DFT results

Calculations on orthorhombic Al5 As2 B2 P5 in Imm2 with MACE-MPA-0 (machine-learned potential) (remark: without LO-TO splitting) yield a top optical phonon of 463 cm⁻¹.

Calculations on orthorhombic Co1 Ta6 W5 in Immm with EAM (force field) (remark: without LO-TO splitting) yield a top optical phonon of 208 cm⁻¹.

With PBEsol, we obtain for monoclinic Ag2 Au3 Mg1 Sc1 in C2 (remark: without LO-TO splitting) a top optical phonon of 317 cm⁻¹.

Calculations on orthorhombic Al5 Co2 Ni2 Rh1 in Amm2 with PET-OMat-S (machine-learned potential) (remark: without LO-TO splitting) yield a top optical phonon of 378 cm⁻¹.

Calculations on trigonal As1 In6 P2 Sb3 in P3m1 with PBEsol (remark: without LO-TO splitting) yield a top optical phonon of 307 cm⁻¹.

With PBEsol, we obtain for cubic Ca1 Nb1 O6 Ra1 Sc1 in F-43m (remark: without LO-TO splitting) a top optical phonon of 813 cm⁻¹.

With PET-OMAD-S (machine-learned potential), we obtain for rhombohedral C1 Pb2 Si1 in R3m (remark: without LO-TO splitting) a top optical phonon of 782 cm⁻¹.

With MACE-MPA-0 (machine-learned potential), we obtain for Pt3Ni5 in I-4m2 (remark: without LO-TO splitting) a top optical phonon of 231 cm⁻¹.

With MACE-MPA-0 (machine-learned potential), we obtain for tetragonal Mg1 Sb1 Sr1 in I4/mmm (remark: without LO-TO splitting) a top optical phonon of 193 cm⁻¹.

With MACE-MPA-0 (machine-learned potential), we obtain for orthorhombic Fe1 In2 in Fddd (remark: not the ground state; without LO-TO splitting) a top optical phonon of 193 cm⁻¹.

With r2SCAN, we obtain for monoclinic Ba1 Mg2 O7 Si2 in C2/c (uniaxial strain ε = +1% along [100]) (remark: without LO-TO splitting) a top optical phonon of 1041 cm⁻¹.

Calculations on tetragonal Cd2 O6 Sc1 Ta1 in P4/mmm with MACE-MPA-0 (machine-learned potential) (remark: without LO-TO splitting) yield a top optical phonon of 761 cm⁻¹.